DFT results

Q: What does DFT (PBEsol) give for a neutral vacancy on the antimony sublattice in Sc2Ti2BiSb (I4mm) (supercell of 30 atoms)?
A: The density of states within about 0.4 eV of the Fermi energy is 1.193 states/eV per atom.

Q: What does DFT (PBEsol) give for Rh2Pt (P-3m1)?
A: The density of states within about 0.4 eV of the Fermi energy is 1.500 states/eV per atom.

Q: What does DFT (PBEsol) give for a substitutional cesium impurity at the barium site in Ba2TiRuO6 (Cmmm) (1/6 substitution) (remark: doubtful: it relaxed to a cell whose proportions differ from the given one's by over 8%)?
A: The density of states within about 0.4 eV of the Fermi energy is 0.331 states/eV per atom, the spin polarisation near the Fermi level is 1.60 %, the net spin magnetic moment per cell is 0.885 μ_B and the largest atomic spin magnetic moment is 0.555 μ_B.

Q: What does r²SCAN+SOC give for Ni3Ti-type TiPd3?
A: The density of states within about 0.4 eV of the Fermi energy is 0.450 states/eV per atom.

Q: What does hybrid DFT (HSE06) give for a neutral Sc-on-Ga antisite in ScTi2Ga4 (I4/mmm) (28-atom cell)?
A: The density of states within about 0.4 eV of the Fermi energy is 0.548 states/eV per atom.

Q: What does EV93 give for a substitutional indium impurity at the palladium site in La4PdZn (P4/mcc) (1/4 substitution)?
A: The density of states within about 0.4 eV of the Fermi energy is 1.337 states/eV per atom.

Task: estimate the DFT (PBEsol) result for a neutral rhodium-on-sulfur antisite defect in Rh3InPbS2 (R-3m) (supercell of 28 atoms).
Answer: density of states within about 0.4 eV of the Fermi energy 0.422 states/eV per atom

Q: What does r²SCAN+SOC give for La2Zn4InGa3 (P-4m2)?
A: The density of states within about 0.4 eV of the Fermi energy is 0.275 states/eV per atom.

Task: estimate the DFT (r2SCAN) result for a neutral Hf-on-Ta antisite in Hf3Ta2C5 (C2/m) (30-atom cell).
Answer: density of states within about 0.4 eV of the Fermi energy 0.225 states/eV per atom

Task: estimate the hybrid DFT (HSE06) result for a substitutional silver impurity at the tin site in NiAs-type SnCu (P63/mmc) (1/16 substitution).
Answer: density of states within about 0.4 eV of the Fermi energy 0.269 states/eV per atom

Task: estimate the hybrid DFT (HSE06) result for Nb2Rh3Zn (P4/mmm).
Answer: density of states within about 0.4 eV of the Fermi energy 0.634 states/eV per atom

Q: What does r²SCAN-L give for TiHf4NbC6 (P3m1)?
A: The density of states within about 0.4 eV of the Fermi energy is 0.199 states/eV per atom.

Q: What does DFT (PBEsol) give for a substitutional zirconium impurity at the hafnium site (8-fold site) in Hf5Ir3 (P63/mcm) (1/20 substitution)?
A: The density of states within about 0.4 eV of the Fermi energy is 0.842 states/eV per atom.

Q: What does DFT (r2SCAN) give for a substitutional tin impurity at the germanium site in GdCuGe (P63/mmc) (1/8 substitution)?
A: The density of states within about 0.4 eV of the Fermi energy is 0.300 states/eV per atom, the spin polarisation near the Fermi level is 41.55 %, the net spin magnetic moment per cell is 56.62 μ_B and the largest atomic spin magnetic moment is 6.822 μ_B.

Q: What does mBEEF give for Rh7Al (Fm-3m)?
A: The density of states within about 0.4 eV of the Fermi energy is 0.895 states/eV per atom.

Task: estimate the DFT (r2SCAN) result for a neutral vacancy on the palladium sublattice in ZrPd2 (I4/mmm) (supercell of 27 atoms).
Answer: density of states within about 0.4 eV of the Fermi energy 0.521 states/eV per atom